Calculated properties

r²SCAN+rVV10 run on I4/mmm Rb2HgO2(001) on Fd-3m Ge(100) finished: work of separation (WoS) = 0.94 J/m^2, d_min (film–substrate) = 1.71 Å, interface dipole = -1.76 eV
r²SCAN+rVV10 run on BiOCl monolayer on a PtTe2 electrode finished: unrelaxed work of adhesion = 0.218 J/m^2, interlayer distance = 3.411 Å, WF of the contact = 4.393 eV, ΔE_vac on adding the sheet = 0.111 eV
r²SCAN+rVV10 run on KSmS2(0001) (R-3m) on top of Sr2GeSe4(010) (Ama2) finished: work of separation (WoS) = 0.72 J/m^2, d_min (film–substrate) = 2.95 Å, interface dipole = -1.91 eV
dielectric-dependent PBE0 run on amorphous Al0.8In0.2O1.5 on GaN (remark: a learned potential made the glass) finished: computed insulator bandgap Eg = 5.574 eV